{"formula": "orthorhombic ordered NiGe0.5Si0.5(100)", "sg": "Pmn21, #31", "case": "10.2 Å film", "xc": "optB88-vdW", "DOS within ~0.2 eV of E_F [states/eV per atom]": 0.386}
{"formula": "Mo (molybdenum)", "case": "(110)-oriented film, about 9 Å thick, with Nb for the outermost Mo", "xc": "PBE", "DOS within ~0.2 eV of E_F [states/eV per atom]": 0.740}
{"formula": "orthorhombic titanium molybdenum silicide TiMo2Si6(001)", "sg": "C222, #21", "case": "6.5 Å film", "xc": "PBEsol", "DOS within ~0.2 eV of E_F [states/eV per atom]": 0.564}
{"formula": "tetragonal zirconium titanium vanadium nitride ZrTi3VN5", "sg": "I4mm, #107", "xc": "PBE", "DOS within ~0.2 eV of E_F [states/eV per atom]": 0.519, "spin polarisation near the Fermi level [%]": 12.39, "largest atomic spin magnetic moment [Bohr magnetons]": 0.562}
{"formula": "tetragonal barium cobalt arsenide BaCo2As2(101)", "sg": "I4/mmm, #139", "case": "7.4 Å film", "xc": "PBEsol", "DOS within ~0.2 eV of E_F [states/eV per atom]": 0.566, "largest atomic spin magnetic moment [Bohr magnetons]": 0.000}
{"formula": "monoclinic hafnium zirconium nitride HfZr2N3(100)", "sg": "P21/m, #11", "case": "5.6 Å film", "xc": "PBE", "DOS within ~0.2 eV of E_F [states/eV per atom]": 0.458}
{"formula": "trigonal intermetallic MnCo2(0001)", "sg": "P-3m1, #164", "case": "17.8 Å film", "xc": "PBE", "remark": "doubtful", "DOS within ~0.2 eV of E_F [states/eV per atom]": 1.640}
{"formula": "MoPt2-type VNi2(010)", "case": "5.3 Å film", "xc": "r2SCAN", "DOS within ~0.2 eV of E_F [states/eV per atom]": 1.063, "spin polarisation near the Fermi level [%]": 15.34, "largest atomic spin magnetic moment [Bohr magnetons]": 1.727}
{"formula": "Heusler Co2ZnGe(110)", "case": "8.0 Å film", "xc": "LDA", "DOS within ~0.2 eV of E_F [states/eV per atom]": 0.789}
{"formula": "monoclinic bismuth tantalum sulfide BiTaS4", "sg": "Cm, #8", "case": "two-dimensional crystal, 3 layers", "xc": "PBE", "remark": "doubtful: the cells may differ in a second way, such as a distortion that only some of them made, so their differences needn't come from the stated change", "DOS within ~0.2 eV of E_F [states/eV per atom]": 0.305}
{"formula": "L11 NiCu(10-10)", "sg": "R-3m, #166", "case": "5.0 Å film", "xc": "optB88-vdW", "DOS within ~0.2 eV of E_F [states/eV per atom]": 1.314}
{"formula": "B2 ScRu", "xc": "PBE", "DOS within ~0.2 eV of E_F [states/eV per atom]": 0.965, "average band velocity magnitude at E_F [10⁵ m/s]": 4.977}